Computed values

According to r²SCAN, yttrium disulfide (001) (P2$_1$/c) (thickness t = 3.9 Å) has a specific surface energy of 0.43 J m-2.
At the SevenNet-l3i5+D3(BJ) (machine-learned potential) level, InO$_3$Rh perovskite (001) (thickness t = 10.5 Å) shows a specific surface energy of 1.42 J m-2.